{"formula": "ScSb2", "sg": "I4/mcm", "xc": "HSEsol", "lowest optical phonon at the zone centre (negative if imaginary) [cm⁻¹]": 34.45}
{"formula": "YInCO", "sg": "R-3m", "xc": "HSE06 hybrid DFT", "lowest optical phonon at the zone centre (negative if imaginary) [cm⁻¹]": 70.21}
{"formula": "Pt2SSe5Zr", "sg": "P3m1, No. 156", "xc": "r²SCAN+D3(BJ)", "lowest optical phonon at the zone centre (negative if imaginary) [cm⁻¹]": 24.97}
{"formula": "CO2", "sg": "P42/mnm", "case": "at 4 GPa", "xc": "SevenNet-0+D3(BJ) (machine-learned potential)", "lowest optical phonon at the zone centre (negative if imaginary) [cm⁻¹]": 133.6}
{"formula": "CoH6La", "sg": "R-3m, No. 166", "xc": "r2SCAN meta-GGA", "lowest optical phonon at the zone centre (negative if imaginary) [cm⁻¹]": 98.05, "mean electronic relative permittivity": 6.494, "long-wavelength refractive index (mean over directions)": 2.548, "birefringence (extraordinary less ordinary index)": 0.053}
{"formula": "Cd4SSe3", "sg": "R3m", "case": "+1% biaxial strain in the (0001) plane", "xc": "PET-OMat-S (machine-learned potential)", "lowest optical phonon at the zone centre (negative if imaginary) [cm⁻¹]": 28.73}
{"formula": "Si3Ge7", "sg": "R3m", "case": "-1% biaxial strain in the (0001) plane", "xc": "PET-OMat-S (machine-learned potential)", "lowest optical phonon at the zone centre (negative if imaginary) [cm⁻¹]": 47.36}
{"formula": "C4SiTi2V", "sg": "P3m1, No. 156", "case": "-0.5% uniaxial strain along [11-20]", "xc": "r2SCAN meta-GGA", "lowest optical phonon at the zone centre (negative if imaginary) [cm⁻¹]": 94.40}
{"formula": "Br2H4MgO2", "sg": "C2/m, No. 12", "xc": "r2SCAN meta-GGA", "lowest optical phonon at the zone centre (negative if imaginary) [cm⁻¹]": 44.46, "mean electronic relative permittivity": 2.520, "long-wavelength refractive index (mean over directions)": 1.587}
{"formula": "Ca2In3GaTe8", "sg": "Pm", "case": "+3.6% biaxial strain in the (010) plane", "xc": "HSE06 hybrid DFT", "lowest optical phonon at the zone centre (negative if imaginary) [cm⁻¹]": 21.49}
{"formula": "S5SeW2Zr", "sg": "Cm, No. 8", "case": "+0.75% biaxial strain in the (001) plane", "xc": "rVV10", "lowest optical phonon at the zone centre (negative if imaginary) [cm⁻¹]": 52.30}
{"formula": "AuCuIn2S4", "sg": "I-4, No. 82", "xc": "PET-MAD-S 1.6 (machine-learned potential)", "lowest optical phonon at the zone centre (negative if imaginary) [cm⁻¹]": -41.58}